Calculated properties

1. Co_Ni substitutional defect at the (110) twin boundary in MnP-type NiSi, one solute atom per 0.68 nm²: GGA-PBEsol (remark: not checked against measurements) segregation energy from a substitutional site in bulk NiSi (negative if bound) (most stable site) -0.03 eV